{"compound": "Ta at the Σ3(112)[1-10] symmetric tilt GB in fcc Ir", "system": "substituted for Ir, areal solute concentration 2.76 atoms/nm²", "method": "PBEsol + Landauer transport", "remark": "the same calculation in r2SCAN missed its lab check on pure metals' clean boundaries; the solute hardly binds there; the solute's site lies off the boundary plane; may not be converged", "solute-induced increase in specific grain boundary resistance [fΩ m²]": 0.125, "resistance–area product (RA) [fΩ m²]": 0.688, "1 − T̄ (T̄ = mean electron transmission probability) [%]": 58.1, "conductance per area from the Landauer formula [×10¹⁵ S/m²]": 0.8444}
{"compound": "gaseous Mo(EtCp)(CO)", "system": "name: carbonyl(ethylcyclopentadienyl)molybdenum", "method": "binary-encounter-Bethe (BEB) theory on G0W0 levels//ωB97X-D3(BJ)", "remark": "not checked against measurements", "σ_max (total electron-impact ionization) [Å²]": 29.1, "position of the maximum in the electron ionisation cross-section [eV]": 70}